We ran WC on hexagonal Sc<sub>3</sub>PdGa<sub>5</sub> (P-62m, hexagonal) and found that its density of states within about 0.2 eV of the Fermi level is 0.276 states/eV per atom.
We ran r2SCAN+D3(BJ)+SOC on hexagonal Hf<sub>4</sub>InB<sub>2</sub>P (P-6m2, hexagonal) (fixed Nb<sub>4</sub>InB<sub>2</sub>P cell) and found that its density of states within about 0.2 eV of the Fermi level is 0.424 states/eV per atom.
When PdGe (P213) (at 10 GPa) is calculated with DFT (LDA), the density of states within about 0.2 eV of the Fermi level is 0.314 states/eV per atom.
We ran DFT-HSE06 on VRh (Cmmm) (-0.8% uniaxial strain along [001]) and found that its density of states within about 0.2 eV of the Fermi level is 0.243 states/eV per atom, its mean Fermi velocity is 4.833 10⁵ m/s, its energy relative to the unstrained cell is 0.942 meV/atom and its uniaxial stress, positive in tension is -2.554 GPa.
When tetragonal CaZnGa<sub>2</sub>Al (I-4m2, tetragonal) (-1.5% equibiaxial strain in (001)) is calculated with DFT (LDA), the density of states within about 0.2 eV of the Fermi level is 0.204 states/eV per atom.
When cubic CrRu<sub>3</sub> (Pm-3m, cubic) is calculated with PBEsol+SOC, the density of states within about 0.2 eV of the Fermi level is 1.075 states/eV per atom.
When orthorhombic ordered W<sub>0.75</sub>Mo<sub>0.25</sub> (Cmmm, orthorhombic) is calculated with r2SCAN-L, the density of states within about 0.2 eV of the Fermi level is 0.476 states/eV per atom and the mean Fermi velocity is 7.320 10⁵ m/s.
When Ti3Pt4 (I4/mmm) is calculated with BLYP, the density of states within about 0.2 eV of the Fermi level is 0.785 states/eV per atom.